Q: What does HSE06 on r2SCAN geometries give for a Ga atom (neighbours O at 1.86, 1.89, 1.89, 1.98 and 2.18 Å; nearest metal Zn at 2.91 Å; 4.01 Å from the defect) at interstitial H (charge 0; as H on metal; nearest metals Zn at 1.7 Å, Ga at 2.4 Å, In at 2.7 Å, Zn at 2.8 Å and Ga at 2.9 Å) in am-InGaZnO4 (remark: a learned potential made the glass; the structure isn't a minimum in HSE06; this form is never the stable one in HSE06)?
A: The s-channel spin population in the atom's projector augmented-wave sphere is -0.001 electrons, the p-projected spin density integrated over the atomic PAW sphere is 0.001 electrons and the d component of the site-projected spin magnetisation (PAW sphere) is 0.001 electrons.

Q: What does HISS + transition-state theory with r2SCAN prefactors give for interstitial H in amorphous In-Zn oxide (In:Zn = 1:1) (remark: a learned potential made the glass; the activation energy is too high, to judge by measurements)?
A: The std. dev. over samples of the defect's diffusion activation energy, q = +1, 100–400 °C is 0.08 eV.